Computed values

SnGa [P63mc]; GGA-PBEsol (remark: doubtful: the cell is unstable against strain in DFT); c$_{11}$: 27.21 GPa; c$_{12}$: 50.00 GPa; c$_{13}$: 34.99 GPa; c$_{33}$: 106.9 GPa; c$_{44}$: 19.14 GPa
ordered HgS$_{0.375}$Se$_{0.375}$Te$_{0.25}$ [No. 156]; Stillinger-Weber (force field); c$_{44}$: 17.02 GPa